{"formula": "Sc-Ir-Co-Sn compound Sc3Ir2CoSn3", "sg": "P-62m, no. 189", "xc": "r2SCAN", "DOS within ~0.4 eV of E_F [states/eV per atom]": 0.392, "spin polarization around the Fermi energy [%]": -12.69, "largest atomic spin magnetic moment [μ_B]": 0.838}
{"formula": "CsVSSe2", "sg": "P-1", "case": "(010) surface, 13.1 Å film", "xc": "r2SCAN+rVV10", "net magnetic moment μ [μB/atom]": 0.30}
{"formula": "In6Al2N5P3", "sg": "Cm", "case": "neutral In vacancy (site 6 of 6), 32-atom cell", "xc": "r2SCAN", "maximum change in position of a host atom [Å]": 0.362}
{"formula": "Ti2Al2GeO9", "sg": "C2/m, no. 12", "xc": "HSE06", "E_form [eV/atom]": -2.64}
{"formula": "cubic CdS", "sg": "F-43m, no. 216", "case": "Cd-site Sb (SbCd), on 1 of 16 sublattice sites", "xc": "HSE06", "remark": "doubtful: it includes the strain energy of another functional's geometry", "substitutional energy [eV]": 3.54}
{"formula": "GaRbSbH", "sg": "P3m1, no. 156", "case": "neutral Ga-on-Sb antisite defect (GaSb), 36-site supercell, all Δμ = 0 relative to the elemental phases", "xc": "MS0", "remark": "doubtful: it includes the strain energy of another functional's geometry", "formation enthalpy [eV]": 1.56}
{"formula": "Te4O6Cl3F", "sg": "P1, no. 1", "xc": "rev-vdW-DF2", "V/N [Å^3/atom]": 18.6}
{"formula": "Co2N", "sg": "Pnnm", "xc": "LDA", "remark": "doubtful: the average over energy may be far from the value at the Fermi level itself, and can even change the other way", "DOS within ~0.2 eV of E_F [states/eV per atom]": 0.852}
{"formula": "V-Ir compound V5Ir", "sg": "Cmmm, no. 65", "case": "(0 1 0) face, 18.7 Å slab", "xc": "r2SCAN+SOC", "E_surf [J m⁻²]": 3.30}
{"formula": "vanadium selenide (VSe)", "sg": "Cmcm, no. 63", "case": "vanadium-site Sn (Sn_V), on 1 of 16 sublattice sites", "xc": "PBEsol", "calculated ε(lowest unoccupied) − ε(highest occupied) [eV]": 0.000}
{"formula": "hexagonal perovskite Nb4Ba5O15", "case": "Nb-site Zr (ZrNb) (3-fold site), on 1 of 4 sublattice sites", "xc": "PBEsol", "total magnetic moment per cell [μ_B]": 1.001, "largest atomic spin magnetic moment [μ_B]": 0.239}
{"formula": "palladium tin sulfide (Pd3Sn2S2)", "sg": "I213, no. 199", "case": "S-site Te (TeS), on 1 of 8 sublattice sites", "xc": "HSE06", "DOS within ~0.4 eV of E_F [states/eV per atom]": 0.265}